Calculated properties

formula & space group & case & functional & remark & result \\
\hline
La3FeC3 (100) & No. 63 & 8.6 Å slab & PBEsol & - & nearest-neighbor distance averaged over all atoms 2.059 Å; height difference between the highest and lowest nuclei in the film 7.932 Å; shortest interatomic distance 1.781 Å \\
Nb8V2Mo & C2/m & (100) surface, 7.5 Å film & r2SCAN & - & nearest-neighbor distance averaged over all atoms 2.636 Å; height difference between the highest and lowest nuclei in the film 6.117 Å; shortest interatomic distance 2.447 Å \\
LaNiGe3 & I4mm & (100) surface, 6.6 Å film & r2SCAN & - & nearest-neighbor distance averaged over all atoms 2.505 Å; height difference between the highest and lowest nuclei in the film 4.559 Å; shortest interatomic distance 2.248 Å \\
In2HfSe3 & P21/m & sheet, 1 layer & rVV10 & - & nearest-neighbor distance averaged over all atoms 2.794 Å; vertical distance between the top and bottom atoms 10.34 Å; lattice parameter along the a axis 3.903 Å; cell parameter along the b axis 8.057 Å \\
Hf5Se4 (110) & No. 87 & 21.9 Å slab & r2SCAN & - & nearest-neighbor distance averaged over all atoms 2.745 Å; height difference between the highest and lowest nuclei in the film 19.49 Å; shortest interatomic distance 2.695 Å \\
SrCuZn3 (100) & No. 63 & 6.0 Å slab & r2SCAN & - & nearest-neighbor distance averaged over all atoms 2.601 Å; height difference between the highest and lowest nuclei in the film 5.621 Å; shortest interatomic distance 2.402 Å \\
MgGdAg (10-10) & No. 189 & 6.6 Å slab & PBEsol & not the ground state; doubtful: the cell's symmetry or starting geometry may have kept it from a lower structure & nearest-neighbor distance averaged over all atoms 2.899 Å; height difference between the highest and lowest nuclei in the film 5.635 Å; shortest interatomic distance 2.785 Å \\
KLiRhF6 (11-20) & No. 149 & 7.8 Å slab & r2SCAN & - & nearest-neighbor distance averaged over all atoms 1.936 Å; height difference between the highest and lowest nuclei in the film 7.209 Å; shortest interatomic distance 1.710 Å \\
KRh2P2 & I4/mmm & (101) surface, 3.7 Å film & r2SCAN & - & nearest-neighbor distance averaged over all atoms 2.455 Å; height difference between the highest and lowest nuclei in the film 2.444 Å; shortest interatomic distance 2.210 Å \\
V2Mo & - & (110)-oriented film, t ≈ 11 Å, outermost V atoms replaced with Nb & PBEsol & - & nearest-neighbor distance averaged over all atoms 2.601 Å; vertical distance between the top and bottom atoms 8.811 Å; substituent–host nearest-neighbor distance in the film 2.603 Å \\
MgPb4S2Se3 (11-20) & No. 160 & 4.2 Å slab & HSE06 & doubtful: the cells may differ in a second way, such as a distortion that only some of them made, so their differences needn't come from the stated change & nearest-neighbor distance averaged over all atoms 2.681 Å; height difference between the highest and lowest nuclei in the film 2.115 Å; shortest interatomic distance 2.504 Å \\
Sc5SbSe5 & - & (100)-oriented film, about 12 Å thick, orientation given in the ordered crystal's axes, with aluminum in place of the outermost scandium & PBEsol & - & nearest-neighbor distance averaged over all atoms 2.603 Å; vertical distance between the top and bottom atoms 10.33 Å; substituent–host nearest-neighbor distance in the film 2.529 Å \\
MgVN2 (11-20) & No. 166 & 8.7 Å slab & r2SCAN & - & nearest-neighbor distance averaged over all atoms 1.930 Å; height difference between the highest and lowest nuclei in the film 7.528 Å; shortest interatomic distance 1.821 Å \\
BaMnCoP2 (100) & No. 119 & 3.8 Å slab & r2SCAN & - & nearest-neighbor distance averaged over all atoms 2.404 Å; height difference between the highest and lowest nuclei in the film 4.805 Å; shortest interatomic distance 2.131 Å \\
Nb5AlSn2 & I4/mcm & (101) surface, 6.9 Å film & r2SCAN & - & nearest-neighbor distance averaged over all atoms 2.745 Å; height difference between the highest and lowest nuclei in the film 5.663 Å; shortest interatomic distance 2.676 Å \\
LaTeO4F (110) & No. 12 & 11.8 Å slab & HSE06 & - & nearest-neighbor distance averaged over all atoms 1.917 Å; height difference between the highest and lowest nuclei in the film 12.62 Å; shortest interatomic distance 1.787 Å \\
TaNbCrRu (110) & No. 99 & 10.9 Å slab & r2SCAN & - & nearest-neighbor distance averaged over all atoms 2.607 Å \\
Zr4NbPd3 (110) & No. 123 & 9.6 Å slab & r2SCAN & - & nearest-neighbor distance averaged over all atoms 2.764 Å; height difference between the highest and lowest nuclei in the film 7.622 Å; shortest interatomic distance 2.721 Å \\
CsZnI3 (001) & No. 12 & 12.3 Å slab & HSE06 & - & nearest-neighbor distance averaged over all atoms 2.869 Å; height difference between the highest and lowest nuclei in the film 9.572 Å; shortest interatomic distance 2.567 Å \\
Sc3AuO6 (100) & No. 2 & 12.7 Å slab & HSE06 & - & nearest-neighbor distance averaged over all atoms 1.996 Å; height difference between the highest and lowest nuclei in the film 12.27 Å; shortest interatomic distance 1.893 Å \\
Mg3HfAu4 (110) & No. 123 & 6.9 Å slab & r2SCAN & - & nearest-neighbor distance averaged over all atoms 2.794 Å; height difference between the highest and lowest nuclei in the film 4.735 Å; shortest interatomic distance 2.731 Å \\
AuAg8 & I4/mmm & (100) surface, 12.9 Å film & r2SCAN & - & nearest-neighbor distance averaged over all atoms 2.847 Å; height difference between the highest and lowest nuclei in the film 11.41 Å; shortest interatomic distance 2.820 Å \\
Mn2Ge & P-62m & (10-10) surface, 22.3 Å film & PBEsol & - & nearest-neighbor distance averaged over all atoms 2.433 Å; height difference between the highest and lowest nuclei in the film 20.57 Å; shortest interatomic distance 2.354 Å \\
BaMnRuP2 (100) & No. 119 & 3.9 Å slab & PBEsol & - & nearest-neighbor distance averaged over all atoms 2.437 Å; height difference between the highest and lowest nuclei in the film 4.004 Å; shortest interatomic distance 2.250 Å \\